Computed values

compound & space group & functional & interband ε$_2$ at 3 eV & interband ε$_2$ at 5 eV \\
\hline
ScPd2Zn & Fm-3m & r²SCAN & 9.8 & 10 \\
GaRh$_6$Mo & P4/mmm & r²SCAN & 23 & 6.9 \\
CuAgZnAl & P4mm & r²SCAN & 15 & 4.0 \\
InPd$_7$Si$_2$ & I4/mmm & r²SCAN & 10 & 5.7 \\